Q: What does PET-OMat-S (machine-learned potential) give for ZrTiSi₂ in Pmn2₁, orthorhombic ((001)-plane biaxial strain: +0.5%)?
A: The strain energy is 0.738 meV per atom and the mean in-plane stress (negative in compression) is 1.435 GPa.

Q: What does MACE-MPA-0 (machine-learned potential) give for Sr₃NbRu₂O₉ in Cmmm, orthorhombic ((001)-plane biaxial strain: +2%)?
A: The strain energy is 7.590 meV per atom and the mean in-plane stress (negative in compression) is 4.532 GPa.